Computed values

We ran DFT-HSE06 on Al₅Ru (I4/mcm) and found that its mean density of states in a window of roughly ±0.4 eV centred on E_F is 0.362 states/eV per atom.